## Zn2TiSe2S2 (space group No. 42)
HISS results
electron effective mass m*: 0.60 m0

## KMg4As3 (space group No. 166)
DFT-PBEsol results
electron effective mass m*: 0.12 m0

## Tl2AsF5 (space group No. 107)
DFT-PBEsol results
electron effective mass m*: 0.62 m0

## KSnS3 (space group No. 2)
r2SCAN+D3(BJ)-ATM results
electron effective mass m*: 0.65 m0

## Fr2LuAgI2Br4 (space group I4/mmm)
DFT-PBEsol results
electron effective mass m*: 0.24 m0

## RbNaZn2As2 (space group No. 164)
DFT-r2SCAN results
electron effective mass m*: 0.09 m0

## Zn7S4Te3 (space group No. 160)
DFT-HSE06 results
electron effective mass m*: 0.18 m0

## Na2Mg2Si2O7 (space group No. 162)
DFT-r2SCAN results
electron effective mass m*: 0.44 m0

## NaLi2AgI4 (space group I-42m)
PBEsol+D3(BJ) results
electron effective mass m*: 0.32 m0

## ZnAlSbTe (space group No. 160)
DFT-r2SCAN results
electron effective mass m*: 0.14 m0

## SrZn2P2 (space group No. 164), P = 12 GPa
DFT-PBEsol results
remark: doubtful
electron effective mass m*: 0.33 m0

## KHIBr (space group No. 186)
DFT-r2SCAN results
electron effective mass m*: 0.43 m0